| compound | symmetry | theory | result |
|---|---|---|---|
| MgHg4S4Se | R3m | hybrid DFT (HSE06) | calculated VBM–CBM gap 0.78 eV |
| KRbMg2Bi2 | P4mm, #99 | DFT (r2SCAN) | E_f -0.62 eV atom⁻¹ |
| KScMnCl6 | P312 | DFT (PBEsol) | minimum optical phonon frequency ω_min at the Γ point (imaginary modes negative) 59.58 1/cm |
| Heusler YCu2In | Fm-3m | HSE12s | near-Fermi-level density of states (DOS, window half-width ≈ 0.2 eV) 0.275 states/eV per atom; average Fermi velocity 8.017 10⁵ m/s |